Computed values

[r2SCAN meta-GGA] gold arsenide Au₅As₃ [Amm2]: mean Bader charge on gold atoms = -0.10 e, mean Bader charge on arsenic atoms = 0.17 e
[r2SCAN meta-GGA] ZrNi₃Ga₂ intermetallic [P6₃/mmc]: mean Bader charge on zirconium atoms = 1.68 e, mean Bader charge on nickel atoms = -0.64 e, mean Bader charge on gallium atoms = 0.12 e
[r²SCAN+rVV10] barium magnesium antimonide BaMg₅Sb₄ [P-3m1]: mean Bader charge on barium atoms = 1.31 e, mean Bader charge on magnesium atoms = 1.56 e, mean Bader charge on antimony atoms = -2.28 e
[r2SCAN meta-GGA] NiCu2Al6 [Immm]: mean Bader charge on nickel atoms = -3.65 e, mean Bader charge on copper atoms = -2.91 e, mean Bader charge on aluminum atoms = 1.58 e
[r2SCAN meta-GGA] Cu₂Au₂Sn intermetallic [P4/mbm]: mean Bader charge on copper atoms = 0.22 e, mean Bader charge on gold atoms = -0.49 e, mean Bader charge on tin atoms = 0.54 e
[r2SCAN meta-GGA] neptunium nickel silicide NpNiSi₃ [I4mm]: mean Bader charge on neptunium atoms = 1.42 e, mean Bader charge on nickel atoms = -0.91 e, mean Bader charge on silicon atoms = -0.17 e
[r2SCAN meta-GGA] Fe3B [Cmcm]: mean Bader charge on iron atoms = 0.27 e, mean Bader charge on boron atoms = -0.81 e
[r²SCAN+rVV10] C₈H₈NO₉Pr [P-1]: mean Bader charge on nitrogen atoms = -1.34 e, mean Bader charge on hydrogen atoms = 0.42 e, mean Bader charge on praseodymium atoms = 2.38 e, mean Bader charge on carbon atoms = 0.88 e, mean Bader charge on oxygen atoms = -1.27 e
[r²SCAN+U] titanium niobium oxide Ti₁₅NbO₃₂ [P-4m2]: mean Bader charge on titanium atoms = 2.40 e, mean Bader charge on niobium atoms = 2.88 e, mean Bader charge on oxygen atoms = -1.21 e
[r2SCAN meta-GGA] LiBaNb2O6F [I-4m2]: mean Bader charge on lithium atoms = 0.92 e, mean Bader charge on barium atoms = 1.65 e, mean Bader charge on niobium atoms = 2.81 e, mean Bader charge on oxygen atoms = -1.22 e, mean Bader charge on fluorine atoms = -0.86 e
[r2SCAN meta-GGA] samarium iron silicide Sm₂Fe₃Si₅ [P4/mnc]: mean Bader charge on samarium atoms = 1.44 e, mean Bader charge on iron atoms = -0.33 e, mean Bader charge on silicon atoms = -0.38 e
[r²SCAN+U] rubidium chromium molybdenum oxide RbCrMo₂O₈ [P-3m1]: mean Bader charge on rubidium atoms = 0.90 e, mean Bader charge on chromium atoms = 2.01 e, mean Bader charge on molybdenum atoms = 2.77 e, mean Bader charge on oxygen atoms = -1.06 e
[r2SCAN meta-GGA] Ti₂MoIr intermetallic [P4/mmm]: mean Bader charge on titanium atoms = 1.33 e, mean Bader charge on molybdenum atoms = -0.68 e, mean Bader charge on iridium atoms = -1.99 e
[r2SCAN meta-GGA] thorium titanate [C2/m]: mean Bader charge on thorium atoms = 2.85 e, mean Bader charge on titanium atoms = 2.35 e, mean Bader charge on oxygen atoms = -1.26 e
[r²SCAN+U] Rb₃Fe(PO₄)₂ [C2/m]: mean Bader charge on rubidium atoms = 0.87 e, mean Bader charge on iron atoms = 2.08 e, mean Bader charge on phosphorus atoms = 3.86 e, mean Bader charge on oxygen atoms = -1.55 e
[r2SCAN meta-GGA] hafnium aluminum silicide Hf₂AlSi₃ [Amm2]: mean Bader charge on hafnium atoms = 1.32 e, mean Bader charge on aluminum atoms = 0.93 e, mean Bader charge on silicon atoms = -1.19 e
[r2SCAN meta-GGA] La2Pt4CuP3 [P-4m2]: mean Bader charge on lanthanum atoms = 1.66 e, mean Bader charge on platinum atoms = -0.69 e, mean Bader charge on copper atoms = 0.15 e, mean Bader charge on phosphorus atoms = -0.24 e
[r2SCAN meta-GGA] Gd₃Mg₃HgGa₂ intermetallic [P-62m]: mean Bader charge on gadolinium atoms = 1.34 e, mean Bader charge on magnesium atoms = 1.36 e, mean Bader charge on mercury atoms = -3.11 e, mean Bader charge on gallium atoms = -2.49 e
[r2SCAN meta-GGA] zirconium ruthenium boride Zr₃RuB₇ [Cmcm]: mean Bader charge on zirconium atoms = 1.65 e, mean Bader charge on ruthenium atoms = -0.04 e, mean Bader charge on boron atoms = -0.70 e
[r2SCAN meta-GGA] Ba₃Zn₂Ga₉ intermetallic [Immm]: mean Bader charge on barium atoms = 1.15 e, mean Bader charge on zinc atoms = -0.10 e, mean Bader charge on gallium atoms = -0.36 e
[r2SCAN meta-GGA] V₅Cr₃ intermetallic [P4/mmm]: mean Bader charge on vanadium atoms = 0.31 e, mean Bader charge on chromium atoms = -0.51 e
[r2SCAN meta-GGA] BaNi₃Cu₂ intermetallic [P6/mmm]: mean Bader charge on barium atoms = 1.14 e, mean Bader charge on nickel atoms = -0.26 e, mean Bader charge on copper atoms = -0.18 e
[r2SCAN meta-GGA] Sc₆CN₂S₃ [C2/m]: mean Bader charge on scandium atoms = 1.75 e, mean Bader charge on carbon atoms = -2.24 e, mean Bader charge on nitrogen atoms = -1.97 e, mean Bader charge on sulfur atoms = -1.44 e
[r2SCAN meta-GGA] La₃Pd₄Cu₄ intermetallic [Immm]: mean Bader charge on lanthanum atoms = 1.51 e, mean Bader charge on palladium atoms = -0.78 e, mean Bader charge on copper atoms = -0.36 e
[r2SCAN meta-GGA] FePd₂Pt₈ intermetallic [C2/m]: mean Bader charge on iron atoms = 1.07 e, mean Bader charge on palladium atoms = 0.12 e, mean Bader charge on platinum atoms = -0.16 e
[r²SCAN+rVV10] ordered Rb₀.₃₇₅K₀.₅Li₀.₁₂₅Cl [C2/m]: mean Bader charge on rubidium atoms = 0.84 e, mean Bader charge on potassium atoms = 0.85 e, mean Bader charge on lithium atoms = 0.94 e, mean Bader charge on chlorine atoms = -0.86 e
[r2SCAN meta-GGA] W3Cr4 [I4/mmm]: mean Bader charge on tungsten atoms = -0.32 e, mean Bader charge on chromium atoms = 0.24 e
[r²SCAN+U] rubidium sodium neptunium chloride RbNaNpCl₅ [C2/c]: mean Bader charge on rubidium atoms = 0.90 e, mean Bader charge on sodium atoms = 0.89 e, mean Bader charge on neptunium atoms = 2.12 e, mean Bader charge on chlorine atoms = -0.78 e
[r2SCAN meta-GGA] DyAsSe [Pnma]: mean Bader charge on dysprosium atoms = 1.81 e, mean Bader charge on arsenic atoms = -0.56 e, mean Bader charge on selenium atoms = -1.24 e
[r2SCAN meta-GGA] Th2Al2C3 [Pnnm]: mean Bader charge on thorium atoms = 2.07 e, mean Bader charge on aluminum atoms = 1.62 e, mean Bader charge on carbon atoms = -2.46 e
[r2SCAN meta-GGA] ScTi2Pt2In3 [Amm2]: mean Bader charge on scandium atoms = 1.57 e, mean Bader charge on titanium atoms = 1.42 e, mean Bader charge on platinum atoms = -1.80 e, mean Bader charge on indium atoms = -0.27 e
[r2SCAN meta-GGA] CaCu4As2 [P42/mnm]: mean Bader charge on calcium atoms = 1.40 e, mean Bader charge on copper atoms = 0.12 e, mean Bader charge on arsenic atoms = -0.93 e